Computed values

Calculations on the oxygen vacancy (V_O) close to the interface of ZnO(11-20) with amorphous Al₂O₃ (2.4 Å deep in ZnO, measured from interface 2, 4-fold coordinated by Zn) with HISS (remark: one site in one model; not converged with the cell's size; the same calculation in HSE06 missed its lab check) yield a transition level above valence band of ZnO (+2/0) of 2.61 eV.

Calculations on a kink in the [1-11]-oriented step on the (110) surface of Ta (space group Im-3m, #229) (kinked vicinal slabs (17 14 -5) and (15 10 -3) without reconstruction, 12.3 and 10.4 Å between kinks, 9.6 and 9.1 Å terraces, both kink types averaged) with r2SCAN+rVV10 on rescaled PBEsol geometries (remark: this method missed its lab check; not converged with the slab's thickness or the k-mesh) yield a kink formation energy of 97 meV, a mean distance between thermal kinks (estimated at 25 °C for independent kinks) of 6.4 nm, a mean distance between thermal kinks (estimated at 200 °C for independent kinks) of 1.8 nm and a mean distance between thermal kinks (estimated at 400 °C for independent kinks) of 1.0 nm.

With HSE06, we obtain for a •N≡Ga2Al dangling bond with an added F, near the interface of Si₃N₄ on polar-face Al₀.₂₅Ga₀.₇₅N (1.1 Å deep in Al₀.₂₅Ga₀.₇₅N, interface 2, N-face (000-1) Al₀.₂₅Ga₀.₇₅N/Si₃N₄) (remark: one site in one model; the passivant doesn't stay bonded at the defect; the defect moves or rebonds away from this site; its depth differs with its charge) a net spin moment (charge state -2) of 0.00 μB, a length of the F atom's shortest bond, to Al (charge state -2) of 1.858 Å and an intrinsic atomic orbital (IAO) charge of the F atom (charge state -2) of -0.53 e.

Calculations on solute Fe atoms in MoC (space group P-6m2, #187) (rich limits from the elemental reference phases or the onset of spontaneous vacancy formation, neglecting secondary compound phases) with optB86b-vdW on r2SCAN geometries (remark: the same calculation in r2SCAN missed its lab check) yield an equilibrium activation energy of diffusion by Mo vacancies, from its most stable site (Mo-rich) of 9.06 eV and an equilibrium activation energy of diffusion by Mo vacancies, from its most stable site (C-rich) of 8.61 eV.

With rev-vdW-DF2, we obtain for the reaction Ru(cymene)(tmm)* → Ru(cyclo[C(C(CH3)2)CHCHC(CH3)CHCH])(tmm)* + H* on Ru(0001) precovered with 7.5 O per nm² (1.59 nm² cell, cymene: p-cymene, tmm: trimethylenemethane) (remark: this method missed its lab check on clean surfaces' barriers; the barrier may be too high, as the path starts above the reactants' lowest state) an activation barrier from the adsorbed reactant of 1.25 eV and an energy of the transition state less that on the clean surface, both relative to the gas of 1.27 eV.

Calculations on the etch step (*Ge)(*GeH)2GeF + HCl(g) → (*GeH)2GeClF + *GeH (HCl breaking the Ge-Ge back bond) on Ge(110), with one H on each top Ge atom (1.36 nm² cell) with r2SCAN+rVV10 yield a Ge-Cl distance at the transition state (a bond that the reaction forms) of 2.60 Å, a Ge-H distance at the transition state (a bond that the reaction forms) of 2.16 Å, a Cl-H distance at the transition state (a bond that the reaction breaks) of 1.37 Å and a Ge-Ge distance at the transition state (a bond that the reaction breaks) of 3.13 Å.

Calculations on Si–Br bond scission by HF₂⁻(aq) in the Si(SiH₃)₃–Br cluster representing a halogen-etched Si surface (with 1 more explicit water and 1 M etchant, adduct-forming associative path) with r2SCAN-D4/SMD//B3LYP-D4 (remark: this method missed its lab check; with so few waters the separated reactants lie too high, so the etchant seems too reactive) yield a Gibbs energy of the reactant complex relative to the separated reactants (25 °C) of 32.8 kJ/mol, a Gibbs energy of the intermediate relative to the separated reactants (adduct, 25 °C) of -3.9 kJ/mol and a Gibbs energy of the product complex relative to the separated reactants (25 °C) of -26.0 kJ/mol.

Calculations on w-GaN:Gd with Gd at 33.3% of cation sites (biaxially strained (-1%) (0001) film, single Ga₃₂Gd₁₆N₄₈ SQS, coherent polarization reversal through the layered hexagonal phase) with r2SCAN (remark: the same calculation in r2SCAN+rVV10 missed its lab check; real films switch at far lower fields) yield an intrinsic coercive field from the path's steepest slope (forward) of 32.5 MV/cm and an intrinsic coercive field from the path's steepest slope (backward) of 32.7 MV/cm.

With r2SCAN, we obtain for Al GB diffusion in fcc Rh (along the Σ3(112)[1-10] STGB) (remark: this method missed its lab check) a migration barrier of the pair of substitutional Al and a vacancy on Rh sites (along [1-10]) of 0.95 eV, a migration barrier of the pair of substitutional Al and a vacancy on Rh sites (along [11-1]) of 1.05 eV, a migration barrier of the Al interstitial or interstitialcy (along [1-10]) of 1.18 eV and a migration barrier of the Al interstitial or interstitialcy (along [11-1]) of 1.79 eV.

With transition-state theory with Eckart tunneling on PW6B95-D3(BJ)//ωB97X-D3(BJ), we obtain for the gas-phase protolysis SiH(N(CH3)2)(NH2)2 + NH3 → Si(N(CH3)2)(NH2)3 + H2 (remark: the same calculation in ωB97M-V missed its lab check on rates) a log10 of the rate constant in cm³ molecule⁻¹ s⁻¹ (100 °C, high-pressure limit) of -34.3, a log10 of the rate constant in cm³ molecule⁻¹ s⁻¹ (200 °C, high-pressure limit) of -30.2, a log10 of the rate constant in cm³ molecule⁻¹ s⁻¹ (300 °C, high-pressure limit) of -27.4 and a log10 of the rate constant in cm³ molecule⁻¹ s⁻¹ (400 °C, high-pressure limit) of -25.4.

Calculations on a Si atom (in C3H9Si; bonded to 3 C, and to O of the surface) of reacted SiMe3Cl (split into C3H10OSi (with OH from the slab, with no bond to the surface) and Cl (on Zn)) on hydroxylated wurtzite ZnO(10-10) with 3.0 terminal OH, 3.0 bridging OH and 3.0 H₂O per nm² (surface concentration Γ = 0.75 nm⁻²) with r2SCAN ΔSCF on r2SCAN+rVV10 geometries (remark: not checked against measurements; other products may be lower) yield a core-level Si 2p3/2 binding-energy shift (relative to Si bonded to 3 C and Cl in gaseous SiMe3Cl) of -1.21 eV, an initial-state part of the Si 2p3/2 shift (relative to Si bonded to 3 C and Cl in gaseous SiMe3Cl) of -0.48 eV and a final-state (screening) part of the Si 2p3/2 shift (relative to Si bonded to 3 C and Cl in gaseous SiMe3Cl) of -0.73 eV.

Calculations on a Zn atom (bonded to 5 O; 3.26 Å from the defect) at an O vacancy with one H 2.3 Å away (charge +1; as H on metal; the missing O was bonded to 1 In, 1 Ga and 2 Zn; the metals nearest to the vacant site are Ga at 2.0 Å, Zn at 2.2 Å, Zn at 2.4 Å, In at 3.0 Å and Ga at 3.1 Å) in amorphous InGaZnO₄ with r2SCAN (remark: such values missed their lab check; a learned potential made the glass) yield a quadrupole coupling C_Q of ⁶⁷Zn of 16.1 MHz and a field-gradient asymmetry η of 0.53.

Calculations on an ordered monolayer of the carboxylic acid C12H22O2 (R-COOH → RCOO* + ½ H2, R = undec-10-enyl) on pristine (100) facet of Cu (1-molecule cell, 3.94 molecules/nm²) with r2SCAN+rVV10 on rev-vdW-DF2 geometries (remark: not checked against measurements) yield a reaction energy per molecule (from the uncoated surface and the gas, negative if favourable) of -2.04 eV and a work function of the uncoated surface of 4.69 eV.

Calculations on interstitial Pd in alpha-quartz GeO2 (space group P3121) (in the lowest form on its migration path) with PBEsol (remark: a rival form or path lies close; not checked against measurements) yield a relaxation volume (charge +2, Fermi level at the valence band top) of 6.6 Å³ and a relaxation volume (charge +2, Fermi level at the conduction band bottom) of 16.6 Å³.

With PBEsol at r2SCAN's lattice, we obtain for Cl on Te's site next to Na on Cd's site in zinc-blende CdTe (space group F-43m) (charge 0, C3v symmetry, local vibrational mode: the highest of 2, shared by the defect's Cl and Na) (remark: the cell may be too small) a harmonic wavenumber (64-site cell, one k-point) of 187 cm-1.

Calculations on outward C diffusion at the RhSi(011) surface (MnP structure, Si termination) (axes b < a < c, 1.3 C atoms/nm², from its most stable site up to 2.15 Å deep to that on the surface) with rev-vdW-DF2 (remark: not checked against measurements; a lower route may have been missed) yield an overall barrier (without zero-point energy) of 0.51 eV, a zero-point correction to the barrier of -0.05 eV and a rate prefactor (300 °C) of 1.1e+13 s⁻¹.